Simulation summary

When α-quartz SiO2 (P3121) is calculated with rSCAN (remark: doubtful: it includes the strain energy of another functional's geometry), the relative energy (rutile phase = 0) is -123.7 meV/atom.

We ran GGA-PBE on fluorite-type germanium dioxide and found that its relative energy (rutile phase = 0) is 668.7 meV/atom.